First-principles data

BaLa5 (space group P4/mmm); DFT-r2SCAN; magnetic moment per atom: 0.00 μ_B/atom
La20Fe8C12Te7 (space group Fm-3m); DFT-r2SCAN; magnetic moment per atom: 0.00 μ_B/atom
BaSrRu2Si2 (space group P4mm); r2SCAN+rVV10; magnetic moment per atom: 0.02 μ_B/atom
CaLa2Ru (space group R3m); DFT-r2SCAN; magnetic moment per atom: 0.03 μ_B/atom
RbCuUS3 (space group Cmcm); DFT-r2SCAN; magnetic moment per atom: 0.33 μ_B/atom
Sr2P (space group P-3m1); r2SCAN+rVV10; magnetic moment per atom: 0.00 μ_B/atom
La3AuO (space group Cmcm); r2SCAN+rVV10; magnetic moment per atom: 0.00 μ_B/atom
Ba6Ag2O (space group Pc); DFT-r2SCAN; magnetic moment per atom: 0.00 μ_B/atom
Ir2ZrIn (space group I4/mmm); DFT-r2SCAN; magnetic moment per atom: 0.00 μ_B/atom
Sr8CuIn2 (space group C2/m); DFT-r2SCAN; magnetic moment per atom: 0.00 μ_B/atom
Li2MgPuO4 (space group I-4m2); DFT-r2SCAN; magnetic moment per atom: 0.50 μ_B/atom
BaSr2Mg (space group P4mm); DFT-r2SCAN; magnetic moment per atom: 0.04 μ_B/atom
tricesium monoxide (space group P6_3/mcm); r2SCAN+rVV10; magnetic moment per atom: 0.00 μ_B/atom
Y6Al3O (space group Cmc2_1); DFT-r2SCAN; magnetic moment per atom: 0.00 μ_B/atom
Ba2S (space group P4/nmm); r2SCAN+rVV10; magnetic moment per atom: 0.00 μ_B/atom
Y5ScAl3 (space group P-62m); DFT-r2SCAN; magnetic moment per atom: 0.28 μ_B/atom